Computed values

formula	symmetry	theory	remark	highest optical phonon frequency at Γ [cm-1]
Li3ReH6	Fm-3m	PET-OMat-S (machine-learned potential)	without LO-TO splitting	2103